Computed values

According to r²SCAN-D4/SMD//B3LYP-D4 with no outer waters and a literature proton hydration energy, the aqueous half-reaction [SnF4(H2O)2] + 2 e⁻ ⇌ [SnF4]²⁻ + 2 H2O (remark: the same calculation in ωB97M-V/SMD missed its lab check; the method's mean absolute error on like measurements is 0.26 V) has a standard reduction potential vs. SHE of -0.30 V.
At the PBE0-D3(BJ)/SMD//B3LYP-D4 with 12 explicit outer waters level, the aqueous half-reaction [Ce(C3H3O4)(OH)(H2O)6]²⁺ + H2O + e⁻ ⇌ [Ce(C3H2O4)(H2O)8]⁺ (ligand, in any protonation state: malonate) (remark: the method's mean absolute error on like measurements is 0.19 V) shows a standard reduction potential vs. SHE of 1.71 V.
According to PBE0-D3(BJ)/SMD//B3LYP-D4 with no outer waters and a literature proton hydration energy, the aqueous half-reaction [WO(OH)2(H2O)3]²⁺ + e⁻ ⇌ [WO(OH)2(H2O)3]⁺ (remark: the same calculation in ωB97M-V/SMD missed its lab check; the method's mean absolute error on like measurements is 0.38 V) has a standard reduction potential vs. SHE of 0.42 V.
According to ωB97M-V/SMD//B3LYP-D4 with no outer waters, the aqueous half-reaction [MoOCl(OH)2(H2O)2] + H⁺ + e⁻ ⇌ [MoCl(OH)3(H2O)2] (remark: this method missed its lab check; the method's mean absolute error on like measurements is 0.49 V) has a standard reduction potential vs. SHE of -0.08 V.